Computed values

La₄Ge₂As (I-42d), Al_Ge center, 1 out of 8
functional: r2SCAN
lattice constant a: 9.371 Å
lattice constant c: 9.343 Å
mean distance from the doped site to its 8 nearest neighbours: 3.283 Å
change in volume per atom: 0.781 %

MoVS₂Se₂ (P-6m2), neutral Mo_Se center, simulation box of 24 atoms
functional: r2SCAN+rVV10
remark: doubtful
density of states within about 0.4 eV of the Fermi level: 0.376 states/eV per atom
spin polarisation near the Fermi level: 7.41 %
net spin moment of the cell: 3.784 μB
largest spin moment on one atom: 2.229 μB

LaPdGa₂Al₄ (P4/mmm)
functional: TASK
density of states within about 0.4 eV of the Fermi level: 0.195 states/eV per atom

TiNb2Mo6 (P-31m)
functional: r2SCAN+rVV10
density of states within about 0.4 eV of the Fermi level: 0.681 states/eV per atom

MnFe2Ni2 (R-3m), Ru substituting for Fe, 1 in 14
functional: PBEsol
substitution energy: 0.31 eV

Ca₂CoO₃ (Immm)
functional: PBEsol
calculated band gap: 0.00 eV

BaAu2GaGe (Cmme), In substituting for Ga, 1 in 6
functional: r2SCAN
density of states within about 0.4 eV of the Fermi level: 0.470 states/eV per atom

TiRuAl₂ (F-43m), Zr_Ti center, 1 out of 16
functional: r2SCAN
lattice constant a: 6.132 Å
mean distance from the doped site to its 8 nearest neighbours: 2.733 Å
change in volume per atom: 0.730 %

ordered W₀.₅Mo₀.₅Te₂ (Pmn2₁), two-dimensional crystal, 1L nanosheet
functional: rev-vdW-DF2
work function: 4.67 eV

cubic perovskite lead metagermanate
functional: vdW-DF
Poisson's ratio (Hill average): 0.212
longitudinal speed of sound in a polycrystal: 5.270 km/s
transverse speed of sound in a polycrystal: 3.186 km/s
elastic Debye temperature: 449.8 K

HfZrS₃Te (Pm), two-dimensional crystal, 2-layer-thick film
functional: r2SCAN+D3(BJ)
remark: doubtful
ionization energy: 5.18 eV

HfTi₃Cr₂Ir₂ (I4mm)
functional: PBEsol
bulk modulus: 210 GPa

vacancy-ordered double perovskite cesium hafnium bromide (Fm-3m)
functional: PBEsol
calculated smallest direct gap: 3.192 eV

Ga₇AlTe₂Se₆ (P3m1), I_Se center (site 5 of 6), 1 out of 18
functional: HSE06+D3(BJ)
calculated gap between filled and empty levels: 0.000 eV

Cu₄TeSeS₂ (P1)
functional: PBEsol
mean distance from Se to its 4 nearest neighbours: 2.383 Å

Ca₂Ga₂O₅ (Ima2), P_Ga center (6-fold site), 1 out of 8
functional: M05-2X
calculated widest gap near the Fermi level: 5.611 eV
calculated gap between filled and empty levels: 5.611 eV